We ran LAK on r2SCAN geometries on an H atom (neighbours Ga at 1.57 Å (which has 3 O); nearest O at 2.37 and 2.68 Å) at interstitial H (charge -1; as H on metal; nearest metals Ga at 1.6 Å, Ga at 2.3 Å, In at 2.5 Å, Ga at 3.0 Å and Ga at 3.2 Å) in melt-quenched amorphous InGaZnO4 (quench rate 270 K/ps) (remark: such values missed their lab check, which had only other elements; a learned potential made the glass; usually not the lowest form at this charge) and found that its quadrupolar coupling C_Q(²H) is 0.077 MHz and its quadrupolar asymmetry parameter ηQ is 0.16.